Computed values

Ti2V3Fe (space group R-3m), neutral iron-on-vanadium antisite defect (Fe_V), 24-atom supercell / SG4 / average DOS within approximately ±0.4 eV of the Fermi level 0.882 states/eV per atom
Hf3C (space group P6_322) / HSE12 / average DOS within approximately ±0.4 eV of the Fermi level 0.524 states/eV per atom
Ni6Cu4AlGa (space group C2/m) / HSE / formation enthalpy -0.18 eV per atom
Ba5Ga2Bi5 (space group C2/m) / PET-OMAD-S (machine-learned potential) / formation enthalpy -0.74 eV per atom
CrAsSe (space group P2_13), neutral chromium-site vacancy (V_Cr), 24-atom cell, chemical potentials of the pure elements / HSE / E_form 3.85 eV
TlCO2H(001) (space group Pnna), d_slab = 8.7 Å / HISS+SOC / computed E_gap 4.41 eV
HgZn4S2Te3 (space group R3m), (11-20) surface, 8.3 Å film / mBEEF / EA 3.96 eV
B3 BeSe, phosphorus dopant on a beryllium site (P_Be), 1 in every 27 substituted / mBJ / net spin magnetic moment per cell 1 μB / largest atomic spin magnetic moment 0.291 μB
TaMoS3Se (space group R3m), Br substituting for Se, 1 in 4 / r2SCAN+D3(BJ) / ΔE_sub 0.47 eV
HfNbTi2O8 (space group C222), neutral oxygen interstitial (O_i), 36-atom supercell / r²SCAN / average DOS within approximately ±0.4 eV of the Fermi level 0.258 states/eV per atom / spin polarization near the Fermi level 32.16 % / net spin magnetic moment per cell 0.951 μB / largest atomic spin magnetic moment 0.181 μB
AuGeP2(110) (space group I-42d), d_slab = 5.9 Å / GGA-PBEsol / work function Φ 5.05 eV
CaLa2Zn (space group P4/mmm), neutral nitrogen interstitial (N_i), 32-atom cell, chemical potentials of the pure elements / rev-vdW-DF2 (remark: doubtful: it includes the strain energy of another functional's geometry) / E_form -2.55 eV